r²SCAN run on MoP in P-6m2, interstitial C, another low site, C next to 1 P and 3 Mo, host P displaced off the lattice sites, 0.95 Å from the nearest ideal P site finished: lowest of the three local vibrational mode energies of C (host atoms fixed) = 77 meV, ħω_2 of C in the frozen host (ω_1 ≤ ω_2 ≤ ω_3) = 77 meV, highest of the three localised-mode energies of carbon (frozen host) = 121 meV
rev-vdW-DF2 run on the reaction Ni(NO)* → Ni* + NO* on Al-terminated NiAl(100) (remark: this method puts whole depositions too far uphill) finished: ΔE_r (each adsorbed species calculated separately) = -1.28 eV
r²SCAN run on polar orthorhombic (Pca21) Hf0.5Zr0.5O2, (011) film at +1% biaxial strain, one quasi-random Hf16Zr16O64 cell, uniform polarization reversal with the polar and spacer layers swapping roles (remark: the same calculation in r2SCAN+rVV10 missed its lab check; real films switch at far lower fields) finished: ideal coercive field from the steepest point of the switching energy profile, forward = 13.3 MV/cm, homogeneous-switching coercive field from the path's steepest slope, backward = 12.8 MV/cm
DD-RSH-CAM run on α-MoO3 in Pnma, Al on Mo's site (remark: this charge state isn't settled) finished: d_NN(Al–O) at q = +1 = 1.73 Å, Al displacement from the ideal lattice site, charge state +1 = 0.86 Å, d_NN(Al–O) at q = 0 = 1.81 Å, Al displacement from the ideal lattice site, charge state 0 = 0.59 Å, d_NN(Al–O) at q = -2 = 1.76 Å, Al displacement from the ideal lattice site, charge state -2 = 0.18 Å
harmonic transition-state theory on r²SCAN+rVV10//rev-vdW-DF2 run on Ru(acac)2(CO)2(ads) → Ru(CH3C(O)CHC(CH2)O)(acac)(CO)2(ads) + H(ads) on B-precovered Ru(0001) (23.9 B/nm²), 1.59 nm² cell, acac: acetylacetonate (remark: the same calculation in rev-vdW-DF2 missed its lab check on clean surfaces' barriers; the surface itself rearranges; the search may have missed a lower arrangement of the layer; may be too fast, as any rise to the separated fragments isn't counted) finished: log10(k_1/s⁻¹), forward step, T = 200 °C = -0.9, log10(k_1/s⁻¹), forward step, T = 300 °C = 1.4, log10(k_1/s⁻¹), forward step, T = 400 °C = 3.0, base-10 logarithm of the reactive sticking coefficient at 300 °C = -2.0
HSE06 ΔSCF run on GaN capped with Si3N4 on its polar surfaces, N atom (bonded to 4 Si at 1.75 to 1.93 Å; 2.1 Å from the defect's centre; 4.2 Å into the amorphous Si3N4 from the interface at the N face (000-1) of GaN) at an N vacancy (charge +1; 4.0 Å into the amorphous Si3N4 from the interface at the N face (000-1) of GaN) in a stack (remark: atoms' shifts narrowly missed their lab check; one small model of the interface) finished: defect-induced shift in the N 1s binding energy of the same atom = 1.94 eV
r²SCAN+rVV10 run on adsorbate-free θ-phase TaN(0001) ending in Ta, etch step CHF3(g) → CF (on 3 Ta) + F (on 1 Ta) + F (on 3 Ta) + H (on 1 Ta), where that H hasn't left its own atom, but only leans on the surface (CHF3 breaking its C-F bond), 0.89 nm² surface cell (remark: a structure isn't fully relaxed; the surface is metastable, as it has a lower form) finished: ΔE_ZPE for the barrier measured from the adsorbed state = -0.07 eV
r²SCAN+rVV10 on rescaled r²SCAN geometries run on Ru2Al3 in I4/mmm, B trapped at a vacancy of Ru (remark: not checked against measurements) finished: log10 of the vacancy concentration per host atom required to trap 50% of the B at 100 °C = -19.5, log10 of the vacancy concentration per host atom required to trap 50% of the B at 400 °C = -11.1, log10 of the vacancy concentration per host atom required to trap 50% of the B at 800 °C = -7.2